tetragonal BeAg2SnTe4 (No. 121), +1.5% shear strain between [100] and [001] / r²SCAN+D3(BJ)-ATM / density of states within about 0.2 eV of the Fermi energy 0.087 states/eV per atom / strain energy per atom 0.456 meV/atom / shear stress 0.330 GPa
monoclinic FrAgCu2TeSe (No. 8), 1 + 1 superlattice / r²SCAN+D3(BJ)-ATM / hole effective mass (harmonic mean over directions) 0.540 m0 / ω_max(Γ) of the simulation cell 310.7 cm⁻¹
trigonal InSbCl6 (No. 149) / LDA / calculated bandgap 2.41 eV
trigonal Li6NI3 (No. 164) / HSE06 / heat of formation -0.95 eV atom⁻¹
monoclinic Li2MgGeS2Se2 (No. 5) / DD-PBE0 / calculated bandgap 3.69 eV
monoclinic SbGa3NAs3 (No. 6) / WC / mean atomic volume 21.2 A^3/atom
tetragonal TiSiC2 (No. 115), at 6 GPa / WC / calculated bandgap 0.35 eV
Hg3Zn5S5Se3 (P3m1), +2.4% biaxial strain in the (0001) plane / HSE06 / calculated minimum vertical band gap 0.869 eV / strain energy per atom 8.868 meV/atom / average in-plane stress (tensile positive) 2.472 GPa
tetragonal AgAuIn2S4 (No. 82) / PBEsol / heat of formation -0.37 eV atom⁻¹
Li4RaSb2 (R-3m) / r²SCAN / lowest Γ-point phonon frequency excluding acoustic modes (imaginary reported as negative) 60.36 cm⁻¹
Cs2AgBiBr6 (Fm-3m), at 1 GPa / r²SCAN / hole effective mass (harmonic mean over directions) 0.364 m0
2H-NbSe2 (P63/mmc) / rVV10 / heat of formation -0.79 eV atom⁻¹